At the DFT-PBEsol level, ScCuPb (F-43m) (on the lattice of ScAuPb) shows a density of states within about 0.2 eV of the Fermi level of 0.200 states/eV per atom and a mean Fermi velocity of 3.842 10⁵ m/s.